Simulation summary

At the SOGGA level, NaCuMnTeSe [P3m1, No. 156] shows a maximum local spin moment of 4.132 Bohr magnetons.
According to r2SCAN+rVV10, ReTe2Cl12 [P-1, No. 2] (uniaxially strained by -1.2% along [001]) has a maximum local spin moment of 2.394 Bohr magnetons, a strain energy Es of 0.435 meV atom⁻¹ and a uniaxial stress (tension positive) of -0.315 GPa.
At the HSE06 level, BaAl2V2O8 [P-3, No. 147] shows a maximum local spin moment of 0.937 Bohr magnetons.
At the GAM level, NaPrRuH6 [P4/nmm, No. 129] shows a maximum local spin moment of 2.154 Bohr magnetons and an E − E(F-43m ordering) of 10.03 meV atom⁻¹.
At the TASK level, GdYO4 [C2/m, No. 12] (C2/m ordering, 64% unlike pairs) shows a maximum local spin moment of 6.744 Bohr magnetons.
According to HSE06, Zn3Mn3Se2Te4 [P3m1, No. 156] has a maximum local spin moment of 4.508 Bohr magnetons.
At the SCAN+rVV10 level, Mn2IrO4 [P2/m, No. 10] shows a maximum local spin moment of 4.476 Bohr magnetons.
At the r²SCAN level, FePtNi2Si5 [Imm2, No. 44] (remark: doubtful) shows a maximum local spin moment of 1.786 Bohr magnetons.
At the HSE06 level, RbLiRhF6 [P312] shows a maximum local spin moment of 0.747 Bohr magnetons.
In experiments on BiFeO3 (perovskite, R3c), the ordered moment is 3.7 μB (for Fe, neutron diffraction). According to LDA+U, BiFeO3 [P4mm] has a maximum local spin moment of 4.025 Bohr magnetons.
According to HSE06, RuF2Br2 [Cmmm, No. 65] (remark: not the ground state) has a maximum local spin moment of 1.362 Bohr magnetons.
At the mBJ level, LiLa2FeO6 [R-3] (remark: not the ground state) shows a maximum local spin moment of 2.404 Bohr magnetons.
At the HSE06 level, Sr2UCu2S5 [C2/m, No. 12] (uniaxially strained by +1% along [001]) shows a maximum local spin moment of 1.874 Bohr magnetons.
According to r²SCAN, MnGe2SeTe2 [I4/mmm, No. 139] (remark: not the ground state) has a maximum local spin moment of 4.633 Bohr magnetons.
According to HSE06, NiRhF6 [P312, No. 149] has a maximum local spin moment of 1.794 Bohr magnetons.
According to HSE06, Fe2As2O7 [P21/c] (on the lattice of Fe2P2O7) has a maximum local spin moment of 3.496 Bohr magnetons.